Computed values

RPBE//rev-vdW-DF2 run on cyclo[CCCH(O)CHCHCH]* + * → cyclo[CCCCH(O)CHCH]* + H* over Mo(321) (remark: not checked against measurements) finished: reaction energy for separately adsorbed reactants and products = 0.06 eV
r2SCAN+rVV10//rev-vdW-DF2 run on the reaction CHC* → C2* + H* on Ru(10-15) (remark: not checked against measurements) finished: reaction energy for separately adsorbed reactants and products = -0.11 eV